Calculated properties

| Formula | Space group | System | Theory | Result | measured |
|---|---|---|---|---|---|
| AgMnP2S6 | C2 | - | r2SCAN+rVV10 | net spin moment 0.00 μB per atom | - |
| K3Fe4O8 | P-4 | - | r2SCAN+U | density 3.18 g/cm3; decomposition energy ΔE_d (compound minus competing phases) 53 meV per atom | - |
| K2CuPd2O4 | Cm | - | r²SCAN | maximum local moment m_max 0.56 μB; saturation magnetisation μ_0M_s 0.00 T; E(lowest non-FM order) − E(FM) -3 meV per magnetic atom | - |
| Fe2CoNi | Fm-3m | - | r²SCAN | shear modulus 48.4 GPa; elastic modulus 134 GPa | - |
| Ni4Se5 | C222_1 | - | r²SCAN | density 6.88 g/cm3; decomposition energy ΔE_d (compound minus competing phases) 70 meV per atom; cohesive energy 3.77 eV atom⁻¹; N(E_F) 0.47 per eV per atom | NiSe1.25 (alloy, monoclinic, distorted NiAs type, C2/m): density = 7.027 g/cm³ (293 K, X-ray density) |
| YbIrAs | P-62m | - | r²SCAN | net spin moment 0.10 μB per atom | - |
| antimony trioxide | Pna2_1 | - | GGA-PBE | ΔH_f -1.22 eV atom⁻¹ | Sb4O6 (senarmontite, Fd-3m): formation enthalpy = -344.3 kcal/mol, or -1.493 eV/atom (298 K) |
| La2GeI2 | R-3m | - | r2SCAN+rVV10 | density 5.34 g/cm3; decomposition energy ΔE_d (compound minus competing phases) -18 meV per atom; cohesive energy 4.56 eV atom⁻¹ | - |
| Ba2CuNiO4 | I-42m | - | GGA-PBE | cell volume per atom 15.2 Å³/atom | - |
| lanthanum manganite | P2_1/c | - | r2SCAN+U | density 6.59 g/cm3; decomposition energy ΔE_d (compound minus competing phases) -36 meV per atom | LaMnO3 (orthorhombic perovskite, Pnma): density = 6.57 g/cm³ (0.02% Mn4+, from lattice constants) |
| La3Rh5B3 | Pmm2 | - | r²SCAN | calculated VBM–CBM gap 0.00 eV | - |
| Cs2Zn3TeS3 | Cc | - | r2SCAN+rVV10 | density 4.61 g/cm3 | - |
| Sr2Sn | Fm-3m | - | HSE | calculated VBM–CBM gap 0.89 eV | - |
| Mn3Os | Immm | - | r²SCAN | maximum local moment m_max 3.63 μB; saturation magnetisation μ_0M_s 0.00 T; magnitude of the spin polarization at the Fermi level 0.0 %; E(lowest non-FM order) − E(FM) -314 meV per magnetic atom | - |
| Cs3TaSe4 | I-43m | - | HSEsol | ΔH_f -1.26 eV atom⁻¹ | - |
| Be6Al2O9 | Cm | - | r2SCAN+U | shear modulus 101 GPa; elastic modulus 252 GPa | - |
| YHf2SbO8 | P1 | - | GGA-PBEsol | density 7.99 g/cm3 | - |
| AgPbSF | P4bm | - | r2SCAN+rVV10 | net spin moment 0.00 μB per atom | - |
| RbK3Cl4 | Im-3m | - | HSE | calculated VBM–CBM gap 6.45 eV | - |
| CuBr-IV | P4/nmm | - | r2SCAN+rVV10 | shear modulus 11 GPa; elastic modulus 28 GPa | - |
| Na6PdI6Br2 | Fm-3m | double counting: following, kelvin: 300 | PBEsol+DMFT at 300 K, paramagnetic | largest persistent on-site moment along one axis in the paramagnetic DMFT solution 1.1 μB; largest unscreened (instantaneous) local moment along one axis within DMFT 1.28 μB | - |
| pseudo-hollandite RbCr5Se8 | - | - | r2SCAN fit to orders | spin-wave bandwidth (total-energy mapping method) 79 meV; Curie-Weiss temperature from energy mapping 258 K; D_sw (energy-mapping method) 76 meV Å² | - |
| FeRhSi | Pnma | - | r²SCAN | maximum local moment m_max 2.98 μB; saturation magnetisation μ_0M_s 0.00 T; magnitude of the spin polarization at the Fermi level 0.0 %; E(lowest non-FM order) − E(FM) -1 meV per magnetic atom | - |
| LaSiBO5 | P3_121 | - | r²SCAN | ΔH_f -3.25 eV atom⁻¹ | - |